Computed values

[r²SCAN+SOC] Y4C5 (space group Pbam), Ge substituting for C (site 3 of 3), 1 in 20 (remark: doubtful: it includes the strain energy of another functional's geometry): energy of substitution = 1.97 eV